compound & space group & case & method & remark & result \\
\hline
HfZrO4 & Pc, no. 7 & N on the O site, on the O site with 2 Hf + 1 Zr neighbours at a mean 2.11 Å, net spin 1 μB at charge 0 and 0 μB at charge -1, in a metastable form at charge -1 & HSE06 & one charge is never the lowest (negative U); the host also self-traps holes; such barriers missed their lab check, and real ones can be far lower & Marcus hole-capture barrier, q = -1 0.22 eV \\
cubic TiC & Fm-3m, no. 225 & vacancy-assisted Cd migration, on C's site, paired with a vacancy of C & RPBE on r2SCAN geometries & the same calculation in r2SCAN missed its lab check & Q at fixed vacancy concentration 2.79 eV \\
zinc-blende GaAs & F-43m & As on Ga's site next to Sn on Ga's site, charge 0, spin 1/2, about Cs symmetry, nucleus: As with 3 Ga at 2.43 to 2.45 Å and 1 As at 2.51 Å, 2.51 Å from the atom with the most spin, mean of 2 alike & DD-PBE0 on HSE06 geometries & the isotropic part lacks core polarization & ⁷⁵As isotropic hfcc 86.2 MHz; axial hyperfine interaction parameter b for ⁷⁵As (where A∥ = a + 2b) 27.4 MHz \\
monoclinic ScAl7N8 & Cm, no. 8 & K on the Sc site, an ordered alloy & DD-RSH-CAM & - & E_ZPL (electron capture, initial charge -1) 2.92 eV; relaxation energy for electron capture in charge state -1 0.96 eV; ⟨ħω⟩ (e⁻ capture, initial q = -1) 72 meV; lower bound on the HR factor for electron capture at charge -1 13.2; classical electron capture barrier for charge state -1 1.01 eV; PL peak position for radiative electron capture by the -1 charge state 1.97 eV \\
GaSb & - & Ga antisite on the Sb site, charge -2, atom: Ga with 4 Ga at 2.42 to 2.43 Å, part of the defect & r2SCAN ΔSCF & such values missed their lab check, which had only other elements; one k-point can split like atoms by about 0.3 eV & Ga 2p XPS chemical shift relative to the defect-free host -1.68 eV; initial-state component of the gallium 2p XPS chemical shift, referenced to the defect-free host -1.46 eV; final-state contribution to the Ga 2p core-level shift relative to the perfect crystal -0.22 eV \\
product complex of the gas-phase protolysis MnCp2 + CH3C(O)OH → Mn(CH3C(O)O)Cp + CpH & - & sextet & PBE0-D3(BJ)//ωB97X-D3(BJ) & not checked against measurements; a ground state's spin is unsure & enthalpy change from the free reactants at 298 K -68.8 kJ/mol \\
anion-doped polar o-Hf0.5Zr0.5O2 with 3.12% of the anion sites occupied by N and 1.56% of the O sites vacant as charge compensation & - & (001) film at 0% biaxial strain, one quasi-random Hf16Zr16O61N2 cell, uniform polarization reversal through the tetragonal structure & r²SCAN & the same calculation in r2SCAN+rVV10 missed its lab check; the tetragonal structure is distorted; real films switch at far lower fields & ideal coercive field from the steepest point of the switching energy profile, forward 13.6 MV/cm; intrinsic Ec from the steepest slope of the path (backward) 10.1 MV/cm \\
indium zinc oxide (amorphous, 1 In per 5 Zn) & - & O atom (bonded to 4 Zn; 3.44 Å from the defect) at an O vacancy (charge +2; the missing O was bonded to 1 In and 3 Zn; nearest metals Zn at 2.0 Å, Zn at 2.2 Å, Zn at 2.5 Å, In at 2.6 Å and In at 3.3 Å) & r²SCAN & not checked against measurements; a learned potential made the glass; without the cell's charged background, about 0.2 eV higher per unit of positive charge; with the core hole its sign may differ & initial-state O 1s core-level shift (CLS) from the mean O binding energy in the defect-free film 0.88 eV; ΔEB(O 1s, initial state) with respect to the same site in the defect-free cell 0.70 eV \\
thermal ALD of TiSi2 on Si-terminated C54-TiSi2(111) from TiCl4, then SiH3N(CH3)2 & - & doses: 10 Pa for 2 s then 100 Pa for 10 s, with 5 s purges & a mean-field microkinetic model on optB88-vdW//rev-vdW-DF2 (worse than guessing on published processes) & this model missed its lab check; some by-products' volatility is assumed; saturation is unsure, as dense layers rebuild the surface; no growth of TiSi2, with solid C favoured; that may be false, as this functional puts deposition too far uphill; not yet steady & net GPC (Si, 400 °C) 0.030 atoms/nm²; net GPC (Ti, 400 °C) 0.015 atoms/nm² \\
monoclinic ZrO2 & P21/c, no. 14 & Be on the Zr site & DD-RSH-CAM & this charge state isn't settled & magnitude of the Be displacement from its lattice site for defect charge +2 1.14 angstrom \\
indium zinc oxide (amorphous, 5 In per 1 Zn) & - & 102 O atoms, defect-free, quenched sample 6 & r²SCAN & not checked against measurements; a learned potential made the glass & width (standard deviation) of the distribution of initial-state 1s shifts over oxygen atoms 0.31 eV; minimum initial-state O 1s binding energy shift relative to the mean -0.86 eV; most positive initial-state O 1s chemical shift from the average binding energy of these oxygen atoms 0.65 eV \\
indium gallium oxide (amorphous, 3 In per 1 Ga) & - & O atom (bonded to 4 In; 3.56 Å from the defect) at an O vacancy (charge +2; the missing O was bonded to 3 In and 1 Ga; nearest metals In at 2.1 Å, In at 2.2 Å, In at 2.6 Å, Ga at 2.6 Å and In at 3.6 Å) & LAK on r2SCAN geometries & such values missed their lab check; a learned potential made the glass & ¹⁷O quadrupole coupling C_Q (eQV_zz/h) 2.37 MHz \\
beta-Ga2O3 & - & Ca on the Ga site, charge +1, spin 1, on the Ga site with 6 O at a mean 2.00 Å, about C1 symmetry, nucleus: O with 2 Ga at 1.91 to 2.06 Å and 1 Ca at 2.31 Å, with the most spin & PBEsol on HSE06 geometries & - & ¹⁷O hyperfine coupling (Axx + Ayy + Azz)/3 -13.2 MHz; uniaxial hyperfine constant b of the oxygen-17 nucleus (A∥ = a + 2b) -37.8 MHz; CQ(¹⁷O) -7.00 MHz; net spin within the atom's Voronoi cell 0.517 electrons \\
gaseous IrCp(CO)(thf)⁺ & - & doublet, cation of: carbonyl(cyclopentadienyl)(tetrahydrofuran)iridium & ωB97X-D3(BJ) & - & zero-point vibrational energy 5.833 eV \\
TS2 structure for aqueous-phase Si–Ge scission of Si(GeH3)(OH)2-GeH3 (a molecular model of SiGe) by the HF2⁻ anion & - & 2 further explicit waters, etchant at 1 mol/L, associative path; at this point: Si-Ge breaks & ωB97M-V/SMD//B3LYP-D4 & - & Wiberg bond index of the Si–Ge bond to the leaving group 0.27; IAO-derived charge of the silicon center 1.50 e; q_IAO(leaving Ge) -0.33 e \\
Al(hexafluoroacetylacetonate)* → Al* + hexafluoroacetylacetonate* on Rh(100) & - & hfac: hexafluoroacetylacetonate & rev-vdW-DF2 & this method puts whole depositions too far uphill & reaction energy for separately adsorbed reactants and products 0.38 eV \\
the reaction Ir(EtCp)* → Ir(cyclo[C(CH2CH2)CHCHCHCH])* + H* on Ir(100) & - & - & harmonic transition-state theory on RPBE//rev-vdW-DF2 & - & base-10 logarithm of the forward reaction rate constant in s⁻¹ at 200 °C 3.2; base-10 logarithm of the forward reaction rate constant in s⁻¹ at 300 °C 4.7; base-10 logarithm of the forward reaction rate constant in s⁻¹ at 400 °C 5.8 \\
ScAl & Pm-3m & Na migration by the vacancy mechanism, on Al's site, paired with a vacancy of Al & r²SCAN & not checked against measurements; the whole cell distorts, so it may depend on the cell's size; an upper bound; activation energies built on it missed their lab check & migration barrier in all three dimensions 2.89 eV; highest saddle-point energy for solute jumps, relative to the most stable solute–vacancy pair 1.23 eV \\
clean W(110) surface & - & C atom (bonded to 3 C, and to W of the surface) of intact adsorbed (2,4-dimethylpentadienyl)(ethylcyclopentadienyl)ruthenium, coverage 0.88 per nm² & r2SCAN on r2SCAN+rVV10 geometries & partly dissociated, with a bond stretched by over 18% & Bader charge on C in the ground state -0.16 e; final-state Bader charge of C, including the core-hole charge -1.05 e; number of electrons gained by the adsorbate on core-hole formation from Bader analysis, which overestimates the charge transfer 0.84 \\
V_O defect in amorphous Ga-Zn oxide, Ga/Zn = 2/1 & - & mean over 16 sites with 2 Ga + 1 Zn around the O site & HSE06 & a learned potential made the glass; not checked against measurements & minimum activation energy for a single vacancy jump, charge state +2 0.88 eV \\
MoS2 & - & recoiling S atom, 2H polytype, bonded to 3 Mo, 150-atom cell at 0 K, at r2SCAN+rVV10's lattice, kicked along [-0.11 -0.89 1 -0.55], 104° from pointing at a bonded neighbour, on a line that passes 1.1 Å from the S atom 4.7 Å ahead & r2SCAN molecular dynamics & not checked against measurements & excess energy of the relaxed damaged cell over the undamaged cell following a recoil of 14.3 eV 6.69 eV \\
cubic Y2O3 & Ia-3, no. 206 & Sn on the Y site, on the Y site with 6 O neighbours at a mean 2.28 Å, net spin 0 μB at charge +1 and 1 μB at charge 0 & HSE06 & one charge is never the lowest (negative U); the host also self-traps holes; from an extrapolated curve; such barriers missed their lab check, and real ones can be far lower & Marcus hole-capture barrier, q = 0 1.85 eV \\
an extra C atom in amorphous Ru72B28 & - & mean over cells, no tunneling & RPBE + harmonic transition-state theory on rescaled r2SCAN geometries and vibrations & not checked against measurements; a site's energy may be too low, if the glass itself settled; a most stable site has a host atom moved to another place, and a lower one may have been missed; for H in metallic glasses such barriers are mostly above the measured ones; a learned potential made the glass; may be off by several orders of magnitude & log10 diffusivity (m²/s, 25 °C) -32.9; log10 diffusivity (m²/s, 100 °C) -27.6; log10 diffusivity (m²/s, 400 °C) -18.2 \\
Si2H6(ads) → SiH3SiH2(ads) + H(ads) on Ni-terminated δ-Ni2Si(100) (axes b < a < c), Si-precovered at 13.4 nm⁻² & - & 1.05 nm² cell & optB88-vdW//rev-vdW-DF2 & the same calculation in rev-vdW-DF2 missed its lab check on clean surfaces' barriers; the surface itself rearranges; it binds differently on the clean surface & change in transition-state energy from the clean surface, with both energies relative to the gas 2.77 eV \\
α-quartz SiO2 & P3221, no. 154 & B-Na pair (B_Si–Na_i), charge +1, spin 1/2, about C1 symmetry, nucleus: O with 1 B at 1.36 Å and 1 Si at 1.61 Å, 2.8 Å from the atom with the most spin & HSE06 & not fully relaxed & ¹⁷O hyperfine coupling (Axx + Ayy + Azz)/3 -2.69 MHz; uniaxial hyperfine constant b of the oxygen-17 nucleus (A∥ = a + 2b) -3.39 MHz; CQ(¹⁷O) -6.28 MHz; EFG asymmetry (Vxx − Vyy)/Vzz 0.58; net spin within the atom's Voronoi cell 0.017 electrons; spin-up minus spin-down p occupation in the atom's PAW sphere 0.015 electrons \\
fluorite CeO2 & - & Au at an interstitial site & DD-RSH-CAM & - & nearest-neighbour Au–O distance, charge state +5 2.01 angstrom; nearest-neighbour Au–O distance, charge state +3 2.00 angstrom; nearest-neighbour Au–O distance, charge state +1 2.43 angstrom; nearest-neighbour Au–O distance, charge state 0 2.44 angstrom \\
gallium zinc oxide (amorphous, 1 Ga per 1 Zn) & - & O atom (bonded to 3 Ga and 1 Zn; to 2 Ga and 1 Zn without the defect; 3.28 Å from the defect) at an O vacancy (charge 0; the missing O was bonded to 2 Ga and 1 Zn; nearest metals Ga at 1.5 Å, Ga at 1.7 Å, Ga at 3.5 Å, Ga at 3.6 Å and Zn at 3.6 Å) & r²SCAN & not checked against measurements; a learned potential made the glass; includes a lasting rearrangement of the glass; with the core hole its sign may differ & initial-state O 1s core-level shift (CLS) from the mean O binding energy in the defect-free film 0.87 eV; ΔEB(O 1s, initial state) with respect to the same site in the defect-free cell 0.33 eV \\
reaction Mo(cyclo[C(CH2)CHCHCHCHCH])(PhMe)* → Mo(PhMe)* + cyclo[C(CH2)CHCHCHCHCH]* on Mo(110) & - & - & harmonic transition-state theory on r2SCAN+rVV10//rev-vdW-DF2 & the same calculation in rev-vdW-DF2 missed its lab check on barriers; an adsorbate's ring lies on the surface, and has nearly left its metal & base-10 logarithm of the forward reaction rate constant in s⁻¹ at 200 °C 6.3; base-10 logarithm of the forward reaction rate constant in s⁻¹ at 300 °C 7.5; base-10 logarithm of the forward reaction rate constant in s⁻¹ at 400 °C 8.4; log10 of the site-normalized backward rate constant in s⁻¹ at unit coverages, 300 °C 2.6 \\
indium gallium oxide (amorphous, 2 In per 1 Ga) & - & In atom (bonded to 6 O at 2.08 to 2.42 Å), defect-free, quenched sample 8 & r²SCAN & such values missed their lab check, which had only other elements; a learned potential made the glass & indium-115 quadrupolar coupling C_Q 295 MHz; electric-field-gradient (EFG) asymmetry η 0.38 \\
SiClCH2CHCH2(ads) → SiCH2CHCH2(ads) + Cl(ads) on CoSi2(110) with mixed Co/Si termination & - & - & r2SCAN+rVV10//rev-vdW-DF2 & not checked against measurements; the surface itself rearranges & reaction energy for separately adsorbed reactants and products 0.11 eV \\
adsorbed Sb monomer at a type-B step (triangular microfacet) on Cu(111) & - & - & transition-state theory on RPBE with r2SCAN+rVV10's prefactor & the same calculation in r2SCAN+rVV10 missed its lab check on barriers; only a scale, as the barrier is under 3 kT & k_terrace per path for hopping (T = 25 °C) 5e+11 s⁻¹; k_terrace per path for hopping (T = 100 °C) 6.3e+11 s⁻¹; k_terrace per path for hopping (T = 250 °C) 8.3e+11 s⁻¹; k_terrace per path for hopping (T = 400 °C) 9.6e+11 s⁻¹ \\
decomposition of adsorbed Al(N(CH3)2)3 to Al(N(CH3)2)2* + N(CH3)2* on the Al-terminated Ni2Al3(10-11) slab & - & - & optB88-vdW//rev-vdW-DF2 & the same calculation in rev-vdW-DF2 missed its lab check & intrinsic activation energy of the surface step, from the adsorbed reactant 0.94 eV; transition-state level on the energy profile, with the gas-phase reactant as zero -2.33 eV \\